Calculated properties

Ruddlesden-Popper Sr$_{2}$SnO$_{4}$ (space group I4/mmm, no. 139), (001) biaxial strain, ε = +1.5% by PET-MAD-S 1.6 (machine-learned potential) → energy relative to the unstrained cell 4.395 meV/atom, mean in-plane stress, positive in tension 3.049 GPa
Cs$_{2}$O$_{6}$IBr (space group Cm, no. 8), ε$_{biax}$ = -3% in the (001) plane, all other strains zero by SevenNet-0 (machine-learned potential) → energy relative to the unstrained cell 4.734 meV/atom, mean in-plane stress, positive in tension -1.288 GPa
TiNiGeSi (space group Pm), +1.6% biaxial strain in the (001) plane, other dimensions held by MACE-MPA-0 (machine-learned potential) → energy relative to the unstrained cell 5.520 meV/atom, mean in-plane stress, positive in tension 3.720 GPa
Zr$_{3}$TiO$_{8}$ (space group I$\bar{4}$2m, no. 121), (110) biaxial strain, ε = -1% by SevenNet-l3i5 (machine-learned potential) → energy relative to the unstrained cell 0.511 meV/atom, mean in-plane stress, positive in tension -0.819 GPa
CaSO$_{4}$ (space group F$\bar{4}$3m, no. 216), uniaxial strain ε = +1% along [001] by PBE+D3(BJ) → energy relative to the unstrained cell 0.061 meV/atom, uniaxial stress, positive in tension 0.079 GPa
wurtzite ZnO (space group P6$_{3}$mc, no. 186), (0001) biaxial strain, ε = +1.5% by PBE+D3(BJ) → energy relative to the unstrained cell 3.219 meV/atom, mean in-plane stress, positive in tension 2.992 GPa
CdZn$_{3}$Te$_{4}$ (space group Amm2, no. 38), uniaxial strain ε = +2.4% along [001] by PET-MAD-S 1.6 (machine-learned potential) → energy relative to the unstrained cell 2.018 meV/atom, uniaxial stress, positive in tension 0.902 GPa
Co2Al13Cd (space group Amm2), +1% biaxial strain in the (001) plane by CHGNet 0.3.0 (machine-learned potential) (remark: doubtful: it relaxed to a cell whose proportions differ from the given one's by over 8%) → energy relative to the unstrained cell 0.702 meV/atom, mean in-plane stress, positive in tension 0.654 GPa